{"compound": "AgCu5O2", "space_group": "Cm", "method": "GGA-PBEsol", "remark": "doubtful: the cell and its end members may not have kept one structure", "energy relative to the composition-weighted average of Ag3O and Cu3O in their P-31m forms [meV/atom]": 8.766}